Calculated properties

crystal & system & method & result \\
\hline
Hf$_{0.5}$Zr$_{0.5}$O$_2$ with the antipolar Pbca structure & film constrained in plane to the (001) net of the polar phase, biaxially strained by -1%, own lowest-energy orientation, alloy modeled by one Hf$_{16}$Zr$_{16}$O$_{64}$ SQS & r2SCAN+rVV10 & mean q$_B$(Hf) 2.73 e; mean q$_B$(Zr) 2.69 e; mean q$_B$(O) -1.35 e \\
tetragonal (P42/nmc) HfO2 & clamped to the polar phase's (101) plane at -1% biaxial strain, in its own lowest orientation & r2SCAN+rVV10 & mean q$_B$(Hf) 2.74 e; mean q$_B$(O) -1.37 e \\